First-principles data

We ran HSE06 on Cs4Mn3SnCl12 [Im-3m, no. 229] and found that its largest unsigned sphere-projected magnetic moment among manganese sites is 4.44 μB.